Simulation summary

formula & space group & functional & remark & formation energy per atom [eV per atom] \\
\hline
GeSiN$_{2}$O & P2$_{1}$ & PBEsol & - & -1.17 \\
In$_{3}$P$_{2}$Sb & P3m1 & PBEsol & - & -0.11 \\
La$_{3}$CuGeSe$_{7}$ & P6$_{3}$ & PW91 & doubtful: it includes the strain energy of another functional's geometry & -1.42 \\
BiGeSbTe4 & P2/m, no. 10 & SevenNet-0 (machine-learned potential) & doubtful: it includes the strain energy of another functional's geometry & -0.19 \\